Within r2SCAN+D3(BJ), InSnS3 (P-31m) (on the lattice of InGeS3) (remark: without LO-TO splitting) is found to have a maximum zone-center phonon frequency (no LO-TO splitting) of 378 cm⁻¹.